Simulation summary

Li2PbThCl8 [P-1] by r2SCAN+rVV10 shifted to the HSE06 gap -> onset of direct absorption at 1 per μm 5.12 eV, calculated onset above band gap 0.12 eV, onset of direct absorption at 10 per μm 5.43 eV, direct absorption at 589 nm 0.00 per μm, efficiency of an ideal solar cell 0.5 μm thick by direct absorption 0.0 %
Rb2BaPa2O7 [I4/mmm] by r2SCAN shifted to the HSE06 gap -> refractive index at long wavelengths 1.86, electronic permittivity 3.46, refractive index at 589 nm 1.89, birefringence at long wavelengths 0.047, birefringence at 589 nm 0.048, Abbe number 40
MgNiF5 [C2/c] by r2SCAN+U -> largest spin moment within a sphere 0.91 μB, mean spin splitting in the top 1 eV of filled states 0.029 eV, mean spin splitting in the bottom 1 eV of empty states 0.062 eV, best other order less best altermagnet 0.0 meV per magnetic atom
SrPd3B [I4mm] by DFT (r2SCAN) -> calculated band gap 0.00 eV